First-principles data

Task: estimate the r²SCAN result for LaY<sub>2</sub>In (I-4m2, tetragonal).
Answer: spontaneous magnetization 0.16 T and spin polarization at E<sub>F</sub> 22 %